With HSE06@PBE, we obtain for Ba3SrO2I4 [Cm] (-2.4% uniaxial strain along [010]) a calculated Eg of 4.39 eV. Experiment gives unstrained InN (P63mc) a band gap of 0.7 eV (approximate). With DFT-LDA, we obtain for wurtzite InN [P63mc] (+0.75% uniaxial strain along [1-100]) a calculated Eg of 0.00 eV. Experiment gives unstrained AgLa3GeS7 (hexagonal, P63) a band gap of 2.5 eV. Calculations on AgLa3GeS7 [P63, hexagonal] (biaxial ε∥ = -2%, (0001) plane) with HSE06@PBE yield a calculated Eg of 3.31 eV. With HSEsol, we obtain for a 2D sheet of GeSe (germanium selenide) (uniaxial strain of +4.8% parallel to the shortest primitive vector) (remark: doubtful: the k-points may have missed a band edge, or a crossing of bands) a calculated Eg of 1.01 eV. With rSCAN, we obtain for AlScYLaO6 [I-4, tetragonal] (cell parameters taken from LaBiScAlO6) a calculated Eg of 3.97 eV. With hybrid DFT (HSE06), we obtain for ScInAlN3 [Cm] a calculated Eg of 2.87 eV. With PBE+D3(BJ), we obtain for Sb16Te3 [R-3m, rhombohedral] ((0001)-plane biaxial strain: +3%, cell clamped out of plane) a calculated Eg of 0.00 eV. Calculations on LiCrS2 [P-3m1] with DFT (PBEsol) (remark: not the ground state) yield a calculated Eg of 0.43 eV. When unstrained GaN (zinc-blende, F-43m) is measured, the band gap is 3.27 eV (approximate value). Calculations on zinc-blende gallium nitride [F-43m, cubic] (biaxial ε∥ = +1%, (001) plane) with GW (G₀W₀@LDA) yield a calculated Eg of 2.90 eV. As measured, GeSb4Te7 (amorphous) has an optical gap of 0.5 eV (film, optical transmission). With HSE06@PBE, we obtain for hexagonal GST-147 [P-3m1, trigonal] (biaxial ε∥ = -1%, (0001) plane) (remark: doubtful: the step to a band edge, which was taken from another method's bands, may not hold here) a calculated Eg of 0.36 eV. Calculations on LiYSi [P-62m, hexagonal] with DFT (r2SCAN) yield a calculated Eg of 0.00 eV. Calculations on ordered CdSe0.375Te0.625 [Pm, monoclinic] (Pm ordering, 50% unlike pairs) with LAK yield a calculated Eg of 1.08 eV.